Task: estimate the r2SCAN+rVV10 result for the 155Gd Mössbauer parameters of Gd2GeCl2 in P-3m1, no. 164.
Answer: δ(Gd) relative to the SmPd3 source 0.55 mm/s, Gd Mössbauer quadrupole coupling constant e²qQ 1.99 mm/s, principal component of the electric field gradient at the gadolinium site 4.52 ×10²¹ V/m² and quadrupole asymmetry parameter for gadolinium 0.05

Q: What does r2SCAN give for Sc2Au8Al in Immm?
A: The CIE L* is 82, the CIE 1976 a* coordinate is -1, the CIELAB b* is 5 and the CIELAB chroma C* is 6.

Task: estimate the r2SCAN result for Sc2Mg3Cu2 in Cmmm, no. 65.
Answer: imaginary part of the dielectric constant due to interband transitions at 0.5 eV 90, imaginary part of the dielectric constant due to interband transitions at 0.75 eV 74, imaginary part of the dielectric constant due to interband transitions at 1 eV 58, imaginary part of the dielectric constant due to interband transitions at 1.25 eV 43, imaginary part of the dielectric constant due to interband transitions at 1.5 eV 27 and imaginary part of the dielectric constant due to interband transitions at 2 eV 12

Q: What does r2SCAN give for Co2TiSi in Fm-3m?
A: The imaginary part of the dielectric constant due to interband transitions at 0.5 eV is 9.3, the imaginary part of the dielectric constant due to interband transitions at 0.75 eV is 7.5, the imaginary part of the dielectric constant due to interband transitions at 1 eV is 8.0, the imaginary part of the dielectric constant due to interband transitions at 1.25 eV is 11, the imaginary part of the dielectric constant due to interband transitions at 1.5 eV is 9.6 and the imaginary part of the dielectric constant due to interband transitions at 2 eV is 7.5.